formula & symmetry & system & theory & remark & result & lab value \\
\hline
MnFe2Co & P-6m2 & - & r²SCAN & - & theoretical E_gap 0.00 eV & - \\
LiMg2InSe4 & Ama2 & - & HSE06 & - & median photon energy hν for optical transitions 6.818 eV & - \\
Sc3FeC4 & Immm & - & HISS & - & theoretical E_gap 0.00 eV & band gap = 0 eV (a metal, no gap) \\
Ti3VTe6 & R-3 & neutral Ti vacancy (Vac_Ti) (6-fold site), calculated in a cell of 30 atoms & r²SCAN & - & mean density of states in a window of roughly ±0.4 eV centred on EF 0.518 states/eV per atom; spin polarization near EF 57.72 %; net spin magnetization integrated over the cell 11.46 μB; largest atomic spin magnetic moment 2.517 μB & - \\
B3PAsSb & Cm & (010) surface, 5.1 Å film & LDA & - & vacuum work function 5.59 eV & - \\
Sc3Ru2Al & P4/mmm & - & OFR2 & - & mean density of states in a window of roughly ±0.4 eV centred on EF 0.504 states/eV per atom & - \\
RhPt5Pd4 & P4/mmm & - & PBEsol & - & B0 255 GPa & - \\
Hg6Zn3TeS5Se3 & P1 & close pair & r²SCAN & doubtful: the reference from which the result counts may be unsound & pair interaction energy (negative = attractive) -0.137 eV & - \\
InGa7AsSb7 & R3m & neutral Sb vacancy (V_Sb) (site 1 of 7), calculated in a cell of 48 atoms & optB88-vdW & - & theoretical HOMO-LUMO gap 0.000 eV & - \\
ZrTiTaGe2 & Cmmm & - & HSE06 & - & mean density of states in a window of roughly ±0.4 eV centred on EF 0.358 states/eV per atom; shear modulus (VRH average) 101.8 GPa; E_VRH 253.0 GPa; excess enthalpy over a mechanical mixture of P4/mbm Ti2TaGe2 and P4/mbm Zr2TaGe2 24.00 meV per atom; Poisson's ratio νH in the Hill approximation 0.243; longitudinal sound velocity vl (polycrystalline) 5.760 km s⁻¹ & - \\
Ca2AgAuAs2 (11-20) surface & P-6m2 & thickness t = 6.6 Å & PBEsol & - & specific surface energy 0.97 J m⁻² & - \\
TiSiC2 & P3m1 & B substituting for Si, 1 in 9 & LDA & doubtful: it includes the strain energy of another functional's geometry & substitution energy E_sub 2.99 eV & - \\
Rb4KH5 & R-3m & neutral Rb vacancy (V_Rb) (site 2 of 2), calculated in a cell of 40 atoms & PBEsol & - & theoretical max. energy gap near EF 2.804 eV; theoretical HOMO-LUMO gap 0.000 eV & - \\
Ba5LaO6 & C2/m & neutral He interstitial, 36-atom cell, from the pure elements & BEEF-vdW & doubtful: it includes the strain energy of another functional's geometry & E_form 1.19 eV & - \\
Sc8GeAs5 & I-4 & Y substituting for Sc (site 2 of 2), 1 in 16 & r2SCAN+SOC & - & mean density of states in a window of roughly ±0.4 eV centred on EF 0.857 states/eV per atom & - \\
Ba4SrCa3Te8 & R-3m & - & PBEsol & doubtful: the result may have an error that comes from the set-up or the analysis & effective mass of electrons 0.35 m_e & - \\
Ba2SrIn & I-4 & (110) surface, 10.0 Å film & rev-vdW-DF2 & - & vacuum work function 2.29 eV & - \\
SrCo2GeP & I4mm & - & r2SCAN+SOC & - & mean density of states in a window of roughly ±0.4 eV centred on EF 0.549 states/eV per atom & - \\
cotunnite hafnium dioxide & Pnma & In atom occupying a Hf lattice site (In_Hf), substitution level 1/8 & r2SCAN+rVV10 & - & net spin magnetization integrated over the cell 0.968 μB; largest atomic spin magnetic moment 0.107 μB & - \\
Hf2ZrIrAu2Al3 & Amm2 & Nb atom occupying a Zr lattice site (Nb_Zr), substitution level 1/4 & HISS & - & mean density of states in a window of roughly ±0.4 eV centred on EF 0.353 states/eV per atom & - \\
Sc2BiTe & R-3m & (11-20) surface, 4.2 Å film & LDA & - & vacuum work function 3.87 eV & - \\
lithium hexahydridoplatinate(IV) (Li2PtH6) & Fm-3m & (111) face, thickness t = 15.3 Å & HSE06 & - & theoretical E_gap 4.15 eV & - \\
FeSi-type ruthenium monosilicide & P213 & Ir atom occupying a Ru lattice site (Ir_Ru), substitution level 1/16 & PBEsol & doubtful & net spin magnetization integrated over the cell 0.471 μB; largest atomic spin magnetic moment 0.056 μB & - \\
InAlCl6 & - & S atom occupying a Cl lattice site (S_Cl) in a sheet, substitution level 1/24 & HISS & doubtful & electron affinity (EA) 5.59 eV & - \\
Nb4GeC2Sb & P-6m2 & Ga atom occupying a Ge lattice site (Ga_Ge), substitution level 1/4 & mBEEF & doubtful: it includes the strain energy of another functional's geometry & substitution energy E_sub 0.06 eV & - \\
Ga4As3N & Pm-3m & - & PBEsol & - & volume per atom 16.7 Å3/atom & - \\
CaPt4Ag & F-43m & neutral Pt vacancy, 24-atom cell & BEEF-vdW & - & mean density of states in a window of roughly ±0.4 eV centred on EF 0.563 states/eV per atom & - \\
TiAu4 (100) surface & I4/m & thickness t = 9.7 Å & r²SCAN & - & specific surface energy 1.65 J m⁻² & - \\
KLi2AcBi2 (11-20) surface & P-3m1 & thickness t = 4.9 Å & PBEsol & - & electron affinity (EA) 2.60 eV & - \\
Cs2NiBrCl5 & I4mm & I atom occupying a Cl lattice site (I_Cl) (site 1 of 2), 20% I doping & LAK & - & median photon energy hν for optical transitions 3.167 eV & - \\
Cd5SSeTe3 (010) surface & Cm & thickness t = 6.7 Å & r²SCAN & - & electron affinity (EA) 3.76 eV & - \\
MnS2 & Pm & neutral S vacancy (site 4 of 4), 24-atom cell & vdW-DF2 & - & mean density of states in a window of roughly ±0.4 eV centred on EF 0.278 states/eV per atom; spin polarization near EF -2.06 %; net spin magnetization integrated over the cell 1.681 μB; largest atomic spin magnetic moment 2.898 μB & - \\